DFT-r2SCAN gives Ru segregated at the Σ5 (210)[001] symmetric tilt grain boundary in bcc W (0.90 nm² per solute atom) (remark: not checked against measurements) a free-surface segregation energy from a substitutional site in bulk W (negative if bound) (solute left where the cleavage finds it) of -1.78 eV.